DFT results

Within PET-OMat-S (machine-learned potential), MgCr2O4 (Fd-3m) (-2.4% uniaxial strain along [111]) (remark: not the ground state) is found to have an E_strain of 4.802 meV per atom and a uniaxial stress σ (positive in tension) of -5.740 GPa.
NbSi₈Ta₂Zr (Amm2) was studied in r2SCAN, where its enthalpy of formation equals -0.38 eV atom⁻¹.
Within PBE+D3(BJ), InS₃Sb₃Se₃ (R3m) is found to have an enthalpy of formation of -0.36 eV atom⁻¹.
Within LDA, Ga₂LaO₆Y (R32) is found to have a conduction-band effective mass of 0.49 m_0.